First-principles data

Q: What does r2SCAN+rVV10 give for the band of the symmetric Mo-O stretch of O bonded to Mo (one mode per cell) at the reacting site before the step O-H* + O-MoO2Cl* → (O)2MoO2* + HCl (earlier: MoO2Cl2 binds at O-H and loses Cl as HCl) on amorphous InGaZnO4 surface with 6.9 OH groups per nm² (1.2 nm² cell) (remark: not checked against measurements; one small patch, and a learned potential made the glass)?
A: The infrared intensity (per cell, field normal to the surface) is 37 km/mol.

Q: What does ωB97X-D3(BJ) give for the transition state of the oxygen-transfer reaction RhH(PF3)3 + N2O → RhH(O)(PF3)3 + N2 in the gas phase (triplet path, step 1 of 2)?
A: The N-O distance (bond that the reaction breaks) is 1.35 Å, the N-O Mayer bond order (bond that the reaction breaks) is 1.02, the Rh-O distance (bond that the reaction forms) is 2.20 Å and the Rh-O Mayer bond order (bond that the reaction forms) is 0.47.

Task: estimate the HSE06 on r2SCAN geometries result for an O atom (bonded to 1 In and 2 Ga; 2.53 Å from the defect) at an O vacancy (charge +2; the missing O was bonded to 1 In, 2 Ga and 1 Zn; nearest metals In at 2.0 Å, Ga at 2.3 Å, Zn at 2.4 Å, Ga at 2.4 Å and In at 2.7 Å) in a-In–Ga–Zn–O with cation ratio In:Ga:Zn = 1:3:2 (remark: such values missed their lab check; a learned potential made the glass; includes a lasting rearrangement of the glass).
Answer: quadrupole coupling C_Q of ¹⁷O 4.39 MHz

Q: What does r²SCAN give for bismuth-doped 4H-SiC (P6_3mc) with [Bi_Si] = 3.8×10²⁰ cm⁻³ (0.781% of that sublattice) (periodic array of neutral dopants, site beside 4 C (quasi-cubic), at the undoped r2SCAN lattice, site symmetry 3m, no spin-orbit coupling) (remark: not checked against measurements; another form is close in energy, and other methods may prefer it)?
A: The shift on doping of the lowest level into which the conduction band edge splits (minority spin) is -0.238 eV, the spectral weight of the lowest level into which the conduction band edge splits (minority spin) is 13 %, the shift on doping of the second-lowest level into which the conduction band edge splits (minority spin) is -0.024 eV, the spectral weight of the second-lowest level into which the conduction band edge splits (minority spin) is 66 %, the shift on doping of the third-lowest level into which the conduction band edge splits (minority spin) is 0.062 eV and the spectral weight of the third-lowest level into which the conduction band edge splits (minority spin) is 17 %.

Q: What does ωB97M-V/SMD//B3LYP-D4 give for the aqueous cleavage of the Al-O bond of Al(OH)2(H2O)-OAl(OH)2(H2O) (a cluster model of Al2O3) by H2PO4⁻ (3 further explicit waters, etchant at 1 mol/L, a path on which the metal first binds the new group) (remark: this method missed its lab check; includes the metal's uptake of water; the metal may hold too few waters; forms with a further bridge, which can be much lower, were left out)?
A: The Gibbs energy of the reactant complex relative to the separated reactants (25 °C) is -26.2 kJ/mol, the Gibbs energy of the first transition state relative to the separated reactants (Al-O forms and H transfer, 25 °C) is -10.2 kJ/mol, the Gibbs energy of the intermediate relative to the separated reactants (with the bond whole and a new group other than water on the metal, 25 °C) is -55.5 kJ/mol, the Gibbs energy of the second transition state relative to the separated reactants (Al-O breaks, 25 °C) is -21.8 kJ/mol and the Gibbs energy of the product complex relative to the separated reactants (25 °C) is -43.1 kJ/mol.

Task: estimate the PW6B95-D3(BJ)//ωB97X-D3(BJ) result for the gas-phase ligand-exchange reaction SnCl2 + SiH(CH3)3 → SnHCl + SiCl(CH3)3 (remark: not checked against measurements).
Answer: reaction enthalpy at 298 K 38.9 kJ/mol

Task: estimate the HSE06 on r2SCAN geometries result for an In atom (bonded to 4 O; to 5 O without the defect; 2.61 Å from the defect) at an O vacancy (charge +2; the missing O was bonded to 2 In and 1 Ga; nearest metals In at 1.6 Å, Ga at 2.6 Å, In at 2.6 Å, Ga at 3.1 Å and Ga at 3.6 Å) in non-crystalline In-Ga oxide of metal composition In:Ga = 1:2 (remark: such values missed their lab check, which had only other elements; a learned potential made the glass; includes a lasting rearrangement of the glass).
Answer: quadrupole coupling C_Q of ¹¹⁵In -292 MHz

Task: estimate the harmonic transition-state theory on RPBE//rev-vdW-DF2 result for the reaction Ti(CH3)2Cp2* + H* → Ti(CH3)Cp2* + CH4* on Si/Ti-terminated C54-TiSi2(131) (axes a < b < c) (remark: an adsorbate's ring lies on the surface, and has nearly left its metal; only an estimate, as no saddle converged).
Answer: log10 of the backward rate constant in s⁻¹ (300 °C, per site at unit coverages) 1.3